Calculated properties

Ga5AlN5P (space group Cm)
functional: r2SCAN
heat of formation: -0.63 eV/atom

RhNbO4, (001) film, about 13 Å thick (on the ordered crystal's own axes), with Se for the outermost O
functional: HISS+SOC
computed lowest direct bandgap: 1.490 eV

Mg4Cu5Zn (space group P4/mmm), (110) surface, 6.5 Å film
functional: r2SCAN
average nearest-neighbour interatomic distance: 2.596 angstrom
separation of the film's two opposite outermost atomic planes: 4.672 angstrom
shortest interatomic distance: 2.460 angstrom

Ba2AuSb (space group Fm-3m), neutral Au-on-Sb antisite, 32-atom cell
functional: CAM-B3LYP
max. atomic spin moment ms: 0.020 μB

MgTi5 intermetallic (space group P-6m2)
functional: HSE06
computed bandgap energy: 0.00 eV

silicon monoarsenide, neutral arsenic-on-silicon antisite (site 2 of 3) in a sheet, 36 atoms/cell
functional: LDA
work function φ: 4.13 eV

Ti2Pt3S5Se5 (space group P3m1), neutral sulfur-on-titanium antisite (next to 6 S), vs. pure elements, 45 atoms/cell
functional: rVV10
E_f: 4.88 eV

cuprite dicopper oxide
functional: HSE06
lattice parameter a: 4.281 angstrom
experimental value: a = 4.27 Å (cubic, 300 K)

Ba2PdAu3Zn4 intermetallic (space group P-4m2), neutral gold vacancy (5-fold site), 30 atoms/cell
functional: r2SCAN
average DOS within approximately ±0.4 eV of the Fermi level: 0.422 states/eV per atom

Ba2Nb5O9 (barium niobium oxide) (space group P4/mmm)
functional: v2-sregTM
average DOS within approximately ±0.4 eV of the Fermi level: 0.197 states/eV per atom

HfPd9Sn2 intermetallic (space group P4/mmm), aluminum incorporated on the tin sublattice, sublattice concentration 1/4
functional: vdW-DF2
remark: doubtful: it includes the strain energy of another functional's geometry
energy of substitution: -0.99 eV

Nb2CuZn3 (space group P63/mmc), Li substituting for Zn, 1 in 18
functional: N12
remark: doubtful: it includes the strain energy of another functional's geometry
energy of substitution: 1.02 eV

AgCu2AsS4 (space group I-42m), neutral S-on-As antisite, 40-atom cell
functional: HSE06
remark: doubtful
computed widest DOS gap near the Fermi level EF: 0.555 eV

Pt7Ag5 (space group C2/m), (001) surface, 20.6 Å film
functional: HSE06
remark: doubtful: it includes the strain energy of another functional's geometry
γ_surf: 1.29 J m-2

V5Ru6Si (space group Cmmm), (010) surface, 12.7 Å film
functional: N12
average DOS within approximately ±0.2 eV of the Fermi level: 1.126 states/eV per atom

YLuBiSbO8 (space group C2)
functional: r2SCAN
hole eff. mass (directional harmonic avg.): 3.661 m0
G_Hill: 69.49 GPa
E_Hill: 181.0 GPa
enthalpy of mixing ΔH_mix from the C2 end members YLuBi2O8 and YLuSb2O8: 7.056 meV/atom
ν (Hill average): 0.302
longitudinal wave velocity of the polycrystalline aggregate: 5.554 km/s

InAu2SbBi2, (11-20) slab, ~9 Å thick, indexed on the ordered crystal's axes, outermost In replaced by Sn
functional: SG4
average DOS within approximately ±0.2 eV of the Fermi level: 0.460 states/eV per atom

Nb4AlSiC2 (space group P-6m2)
functional: PBEsol
mean atomic volume: 14.0 A^3/atom

SrAgAl5Ga (space group P4mm)
functional: r2SCAN
computed bandgap energy: 0.00 eV

Sc2NS (space group P63/mmc)
functional: PBEsol
lowest zone-center optical phonon frequency (negative if imaginary): 135.3 cm^-1

Cd5HgTe6 (cadmium mercury telluride) (space group C2), (100) slab, film thickness 13.8 Å
functional: r2SCAN
computed lowest direct bandgap: 1.373 eV

B2 ScAg (110) (space group Pm-3m), film thickness 14.4 Å
functional: LDA
remark: doubtful: it includes the strain energy of another functional's geometry
γ_surf: 1.51 J m-2

Ir2RhAl8 intermetallic (space group Immm), (001) slab, film thickness 11.4 Å
functional: r2SCAN+SOC
average DOS within approximately ±0.2 eV of the Fermi level: 0.303 states/eV per atom

TaCo2 intermetallic (space group Fd-3m), rhenium incorporated on the cobalt sublattice, sublattice concentration 1/16
functional: PBEsol
remark: doubtful
net spin magnetic moment per cell: 3.869 μB

Nb4GeSe8 (space group C2/m)
functional: r2SCAN+rVV10
average DOS within approximately ±0.4 eV of the Fermi level: 0.489 states/eV per atom

MgCd6HgTe8 (magnesium cadmium mercury telluride) (space group Pm), bromine incorporated on the tellurium sublattice (site 7 of 8), sublattice concentration 1/16
functional: r2SCAN
computed widest DOS gap near the Fermi level EF: 0.824 eV
computed HOMO-LUMO gap: 0.000 eV

Fe3Ni8 intermetallic (space group C2/m)
functional: SevenNet-0 (machine-learned potential)
bulk modulus K: 170 GPa

NbCrTe5 (niobium chromium telluride) (space group P2_1/m), (010) slab, film thickness 7.6 Å
functional: PBEsol+DMFT
computed bandgap energy: 0.00 eV

IrRh2Pt (space group R-3m), (11-20) surface, 12.2 Å film
functional: LDA
average DOS within approximately ±0.2 eV of the Fermi level: 1.491 states/eV per atom

BeSnSb2 (beryllium tin antimonide) (space group I-42d)
functional: rev-vdW-DF2
remark: doubtful: the gap is so narrow that the bands may be crossed or inverted
computed bandgap energy: 0.10 eV

Ag6Al intermetallic (space group I4/mmm)
functional: r2SCAN+SOC
remark: doubtful: it includes the strain energy of another functional's geometry
heat of formation: -0.02 eV/atom

ScZrSi (scandium zirconium silicide) (space group P4/nmm), (100) slab, film thickness 12.0 Å
functional: WC
remark: doubtful: it includes the strain energy of another functional's geometry
γ_surf: 1.76 J m-2